Calculated properties

Crystal; Symmetry; Case; Theory; Result
Sc3Hf3MnBi2; P-62m; neutral Hf vacancy, 27-atom cell; PBEsol+DMFT; "largest lasting moment of a d shell in the paramagnet 0.591 μB; largest instantaneous moment of a d shell 2.108 μB"
YCo₃Ga₂; P6/mmm; -; PBEsol+DMFT; "largest lasting moment of a d shell in the paramagnet 0.737 μB; largest instantaneous moment of a d shell 1.570 μB"
Sr₂RuCuZn₆; C2/m; -; PBEsol+DMFT; "largest lasting moment of a d shell in the paramagnet 0.086 μB; largest instantaneous moment of a d shell 1.296 μB; mass enhancement of the quasiparticles 1.046"
Mn₇InN₂; P4/mmm; -; PBEsol+DMFT; "largest lasting moment of a d shell in the paramagnet 3.892 μB; largest instantaneous moment of a d shell 3.986 μB"
Zn₂VO₄; Imma; -; PBEsol+DMFT; "largest lasting moment of a d shell in the paramagnet 0.993 μB; largest instantaneous moment of a d shell 1.542 μB"
tau-MnAl; P4/mmm; -; PBEsol+DMFT; "largest lasting moment of a d shell in the paramagnet 2.499 μB; largest instantaneous moment of a d shell 2.920 μB"
Mn₂Ag₂AlS₆; -; (010) film, about 10 Å thick (on the ordered crystal's own axes); PBEsol+DMFT; "largest lasting moment of a d shell in the paramagnet 3.890 μB; largest instantaneous moment of a d shell 4.021 μB"
Fe2AlGe; Pm-3m; Ga substituting for Ge (site 1 of 2), 1 in 8; PBEsol+DMFT; "largest lasting moment of a d shell in the paramagnet 0.383 μB; largest instantaneous moment of a d shell 1.690 μB"
RuPt₅(110) surface; P4/mmm; 3.9 Å film; PBEsol+DMFT; "largest lasting moment of a d shell in the paramagnet 0.352 μB; largest instantaneous moment of a d shell 1.671 μB; mass enhancement of the quasiparticles 1.095"
Y₃Fe₂B₂N₃; I4/mmm; neutral B vacancy (V(B)), 50-atom cell; PBEsol+DMFT; "largest lasting moment of a d shell in the paramagnet 1.731 μB; largest instantaneous moment of a d shell 2.327 μB"
CrRh₆Sn; P4/mmm; neutral Sn vacancy (V(Sn)), 32-atom cell; PBEsol+DMFT; "largest lasting moment of a d shell in the paramagnet 1.533 μB; largest instantaneous moment of a d shell 2.602 μB"
CoNi₂Zn(110) surface; P4/mmm; 5.3 Å film; PBEsol+DMFT; "largest lasting moment of a d shell in the paramagnet 1.735 μB; largest instantaneous moment of a d shell 1.909 μB"